DFT results

1. •Si≡Si_2Ge defect in the near-interface region of nitrided SiO₂ on Si-lattice-matched strained Si₀.₇₅Ge₀.₂₅(110), located in Si₀.₇₅Ge₀.₂₅, interface 1 at a distance of 0.7 Å: r2SCAN meta-GGA (remark: one site in one model; one charge is only metastable; the same calculation in HSE06 failed its lab check on Si and SiC) energy of the +1/0 transition level relative to the valence-band edge of Si₀.₇₅Ge₀.₂₅ -0.28 eV
2. H_i near the pseudomorphic Si₀.₇₅Ge₀.₂₅/Si(001) interface, in the Si₀.₇₅Ge₀.₂₅, 4.1 Å from interface 1, relaxed at charge +1 with bonds to 1 Ge + 1 Si and at charge -1 with bonds to 1 Si: r2SCAN meta-GGA (remark: one site in one model; a metastable level in HSE06; the same calculation in HSE06 missed its lab check) energy of the +1/0 transition level relative to the valence-band edge of Si₀.₇₅Ge₀.₂₅ 0.37 eV, energy of the 0/-1 transition level relative to the valence-band edge of Si₀.₇₅Ge₀.₂₅ 0.12 eV
3. Si vacancy with added H near the interface of HfO2/SiO2 on Si0.75Ge0.25(001) strained to Si, d = 3.1 Å into Si₀.₇₅Ge₀.₂₅, measured from interface 1 (SiO₂ on the upper (001) face of Si₀.₇₅Ge₀.₂₅): r2SCAN meta-GGA (remark: one site in one model; a metastable level in HSE06; the same calculation in HSE06 missed its lab check) energy of the 0/-1 transition level relative to the valence-band edge of Si₀.₇₅Ge₀.₂₅ 0.22 eV